Computed values

Compound, Space group, Case, Method, Result
ordered Ga0.75Al0.25P0.75Sb0.25, Pmm2, -, GGA-PBE, V/N 23.1 Å³/atom
SnAlZn3Pt3, Amm2, at 12 GPa, r²SCAN+rVV10, theoretical energy band gap 0.00 eV